Simulation summary

With r2SCAN+DMFT at 600 K, we obtain for CoTa2O7 (space group I-4m2) (double counting: following, bands: r2scan, kelvin: 600) a magnetic-ion share of the DMFT DOS at the gap edge where that share is smaller (0 if gapless or if a wide band sets the gap) of 0.00 %.